TaPd6Te (space group P4/mmm), neutral Te vacancy, 32-atom cell / DFT (r2SCAN) / density of states within about 0.4 eV of the Fermi energy 0.465 states/eV per atom
Ga3AlP3As (space group Pmm2, #25) / DFT (r2SCAN) / volume per atom 20.9 Å³ per atom
MnNiS4 (space group C2/m, #12), atomically thin sheet, 1 layer / rVV10 / E_vac − EF 5.93 eV
stannite Cu2HgSnSe4 (space group I-42m), In substituting for Sn, 1 in 5 / DFT (r2SCAN) / cell parameter a 5.853 Å / lattice parameter c 11.51 Å / average distance from the impurity site to the 4 nearest atoms 2.606 Å / relative variation of the volume per atom -0.173 %
GeNO2 (space group Pm, #6), neutral missing Ge atom (VGe) (site 1 of 2), 32-atom cell / HSE06+D3(BJ) (remark: doubtful) / computed largest spacing between adjacent energy levels near the Fermi level 2.293 eV
Cu3In2GaSe6 (space group C2), Cd substituting for Cu (site 2 of 4), 1 in 6 / DFT (r2SCAN) / cell parameter a 8.205 Å / unit-cell parameter b 11.66 Å / lattice parameter c 13.03 Å / average distance from the impurity site to the 4 nearest atoms 2.669 Å / relative variation of the volume per atom 4.279 %
Zr3TaTe8 (space group R-3m, #166), atomically thin sheet, 2 layers / rVV10 / energy of cleavage 0.41 J m-2
Y3C2 (space group R-3m, #166), (11-20) slab, 3.6 Å film / vdW-DF3-opt2 / E_vac − EF 2.40 eV
NaTl3Br4 (space group Cmmm), Te substituting for Br (next to 2 Na and 4 Tl), 12.5% Te / DFT-PBEsol (remark: doubtful) / total magnetic moment per cell 0.218 μB / largest atomic spin magnetic moment 0.076 μB
SbSeCl (space group P63mc, #186), Se-site Br (BrSe), 1 in 18 / HSE06+D3(BJ) / computed largest spacing between adjacent energy levels near the Fermi level 1.373 eV / computed energy gap between occupied and unoccupied states 0.000 eV
PtTe, (101)-oriented slab, about 14 Å thick, with O for the outermost Te / DFT (r2SCAN) / conduction band minimum below the vacuum level 5.33 eV
Nb2GaC (space group R-3m, #166) / r2SCAN+SOC / density of states within about 0.4 eV of the Fermi energy 0.454 states/eV per atom
SnSiGe2Se8 (space group C2, #5) / DFT-PBEsol / orientationally averaged effective hole mass (harmonic average) 0.460 m_0 / modulus of rigidity (Hill average) 10.49 GPa / modulus of elasticity (Hill average) 26.25 GPa / ω_max(Γ) of the simulation cell 428.1 cm^-1 / mixing enthalpy with respect to C2 SnGe3Se8 and C2 SnSi3Se8 0.945 meV per atom / VRH Poisson's ratio 0.251
TiRuRhAl (space group F-43m, #216), (110) slab, 10.6 Å film / r2SCAN-L / density of states within about 0.2 eV of the Fermi energy 0.499 states/eV per atom
TiP2O6F2 (space group P-3m1), sheet, 1 layer / rVV10 / energy of cleavage 0.28 J m-2
SrPdSi (space group P213, #198), Pd-site Pt (PtPd), 1 in 16 / r2SCAN+SOC (remark: doubtful: it includes the strain energy of another functional's geometry) / ΔE_sub -0.81 eV
CaMgLaAg (space group P4mm, #99) / PET-MAD-S 1.6 (machine-learned potential) / formation energy -0.19 eV/atom
YZr2Ga (space group Cmcm, #63), (110) slab, 8.3 Å film / SCAN+rVV10 / E_vac − EF 3.25 eV
YbZnPb (space group P63mc, #186), (10-10) slab, 8.1 Å film / GAM / E_vac − EF 3.89 eV
Au3Ag12In (space group P4/mmm, #123), neutral missing Au atom (VAu) (site 1 of 2), 32-atom cell, from the pure elements / DFT-PBEsol / formation energy E_f 1.17 eV
InGa5Al2P8 (space group Pm), neutral In-on-P antisite (site 6 of 8), 32-atom cell / hybrid DFT (HSE06) / computed energy gap between occupied and unoccupied states 0.000 eV
HfMoN2 (space group P312, #149), Mo-site In (InMo) (site 3 of 3), 1 in 9 / r2SCAN+SOC (remark: doubtful: it includes the strain energy of another functional's geometry) / ΔE_sub 2.87 eV
RbLiPbCl6 (space group P312, #149), (11-20) slab, 9.9 Å film / DFT (r2SCAN) / E_surf 0.23 J m-2
Pt4Cu (space group I4/m, #87), (100) slab, 9.1 Å film / DFT (LDA) / computed electronic band gap 0.00 eV
MgSn2O3 (space group Pmm2), sheet, 1 layer / HSE06+D3 / energy of cleavage 0.32 J m-2
Pt3Zn2, (0001)-oriented slab, about 11 Å thick ({111} on the underlying cubic axes), with Ir for the outermost Pt / WC / density of states within about 0.2 eV of the Fermi energy 0.811 states/eV per atom
Ga4BAs4Sb (space group R3m, #160), (11-20) slab, 7.9 Å film / HISS / computed electronic band gap 1.60 eV
Sc8TaSbS4 (space group Amm2, #38) / rev-vdW-DF2 (remark: doubtful: it includes the strain energy of another functional's geometry) / mixing enthalpy with respect to Cmcm Sc4SbS2 and Cmcm Sc4TaS2 -4.096 meV per atom
Sr2PbB3P3O15 (space group C2, #5) / revTPSS / computed electronic band gap 5.07 eV
Ga7P2As2Sb3 (space group Cm, #8), Sb-site Ge (GeSb) (site 1 of 3), 1 in 9 / DFT (r2SCAN) / cell parameter a 7.078 Å / unit-cell parameter b 4.064 Å / lattice parameter c 23.67 Å / average distance from the impurity site to the 4 nearest atoms 2.405 Å / relative variation of the volume per atom -1.552 %
UNi2P2 (space group I4/mmm, #139) / HISS / density of states within about 0.4 eV of the Fermi energy 0.307 states/eV per atom / spin polarization around the Fermi energy 18.44 % / largest atomic spin magnetic moment 2.019 μB
L12 TaRh3 (space group Pm-3m, #221), Rh-site Al (AlRh), 16.7% Al / hybrid DFT (HSE06) / density of states within about 0.4 eV of the Fermi energy 0.335 states/eV per atom